crystal; space group; case; theory; remark; result
rhombohedral Cd1 In4 P4 S1; R3m; -; r2SCAN+rVV10 and r2SCAN; -; "elastic stiffness constant C11 117 GPa; elastic stiffness constant C12 48.4 GPa; elastic stiffness constant C13 41.3 GPa; elastic stiffness constant C33 124 GPa; elastic stiffness constant C44 25.2 GPa; elastic stiffness constant C14 -10.3 GPa"
trigonal O6 Si1 Sr1 Te1; P312; -; r²SCAN; -; highest polar longitudinal optical phonon frequency 822 cm-1
monoclinic Bi2 Ca1 O4; C2/m; -; r2SCAN+rVV10; -; cell volume per atom 16.9 Å³/atom
tetragonal Fe5 O8 Zn1; I4̄m2; -; r2SCAN+U; -; "minimum Zn–O interatomic distance 1.98 Å; minimum Fe–O interatomic distance 1.99 Å"
monoclinic I1 S8 Si2 Tb3; C2/c; -; r²SCAN; without LO-TO splitting; maximum zone-center phonon frequency (no LO-TO splitting) 577 cm-1
AgScSe2; P212121; at 300 K; r²SCAN; -; "cubic force at classical thermal amplitudes (% of harmonic) 23; four-phonon percentage of the total scattering rate of heat-carrying phonons 15; 100 × κC/(κP + κC) 41"
chromatite (calcium chromate(VI)); -; -; HSE06; -; "high-frequency relative permittivity 3.26; real part of the refractive index 1.81; birefringence magnitude 0.098; below-bandgap Fresnel reflectance 0.082; electronic polarizability αe 8.38 Å³ per formula unit"
orthorhombic Al2 Se1 Te2; Imm2; calculated at 300 K; r2SCAN+rVV10; -; "ω at 50% κph accumulation 43 cm-1; ω at 90% κph accumulation 93 cm-1"
monoclinic Li(H₂SeO₃)(HSeO₃) (lithium trihydrogen selenite); Pc; -; r²SCAN; -; specific heat at constant volume at 298 K 0.693 J/g·K
Na4IrO4; I4/m; -; r²SCAN; -; cell volume per atom 13.2 Å³/atom
monoclinic Ag1 Au1 Ba1 Ge1 S4; C2; -; r2SCAN+rVV10 and r2SCAN; -; "strongest IR peak position 364 cm-1; intensity of the strongest infrared line 299 km/mol; total integrated IR intensity 1823 km/mol; highest polar longitudinal optical phonon frequency 414 cm-1"
Ba2TiSe2S2; I4/mmm; electrons; r2SCAN+SOC; The undoped crystal's own electrons and holes change the coefficient by 10 μV/K or more up to 10¹⁹ per cm³ at 300 K, up to 10²⁰ at 600 K and up to 10²⁰ at 900 K, and the second set's often at heavier doping and lower temperature too. Those values hang on the gap, and on giving electrons and holes the same relaxation time. r2SCAN can close a real gap. HSE06 gives these bands a gap of 0.36 eV; "(S²σ/τ)_max at room temperature 4.1 ×10¹⁰ W/(m K² s); (S²σ/τ)_max at T = 600 K 6.7 ×10¹⁰ W/(m K² s); (S²σ/τ)_max at T = 900 K 8.2 ×10¹⁰ W/(m K² s)"